Simulation summary

Calculations on gaseous CH3C≡CH (name: propyne) with ωB97X-D3(BJ) yield a Hirshfeld charge on the CH group of -0.04 e, a Hirshfeld charge on the C atom that bears no H of -0.08 e and a Hirshfeld charge on the CH3 group of 0.12 e.